Within RPBE ΔSCF on r²SCAN+rVV10 geometries, a surface Co atom (bonded to 9 Co, and to Cl of the adsorbate; 0.1 Å above the adsorbate-free surface's top heavy atom; one of 7 alike) beside the adsorbed product of the step MoOCl4 → MoOCl3* + Cl* on Co(0001) (clean surface) (at a coverage of 1.19/nm²) (remark: its lab check passed, but had no case like this; its calibration, in a metal, may not carry over; the product may have lower forms; about the mean of a spin-split line) is found to have a Co 2p3/2 core-level binding energy relative to EF (calibrated against one experimental peak) of 778.08 eV.
Within r²SCAN ΔSCF on r²SCAN+rVV10 geometries, a surface Co atom (bonded to 7 Si, and to Cl of the adsorbate; 0.5 Å below the adsorbate-free surface's top heavy atom) beside reacted SiHCl3 (split into Cl2Si (on Co and Si), H (on Si) and Cl (on Co and Si)) on adsorbate-free CoSi₂(111) cut to expose an intact Si-Co-Si sandwich layer (at a coverage of 0.91/nm²) (remark: its lab check passed, but had no case like this; its calibration, in a metal, may not carry over; other products may be lower) is found to have a Co 2p3/2 core-level binding energy relative to EF (calibrated against one experimental peak) of 778.25 eV.